DFT results

Crystal	Space group	Theory	CIE 1976 lightness	CIELAB a*	b* value	Chroma (C*_ab)
In₃Mg₃Pd₂Pt	P6̄2m, #189	r2SCAN	84	3	6	7
PdSiSb	P21/c	r2SCAN	81	1	-2	2
MnZnZr₂	P4/mmm, #123	r2SCAN	76	3	1	3
Mg2Ir5AlSi2	P4/mbm	r2SCAN	78	-1	10	10
MgPdSn	P6̄2m, #189	r2SCAN	81	-1	1	1
Cu₂In₅Y	Immm, #71	r2SCAN	88	-1	2	2
AgGa8Al5	I-4	r2SCAN	91	0.00	-1	1
Au₃RhZr₂	P4mm, #99	r2SCAN	75	1	-4	4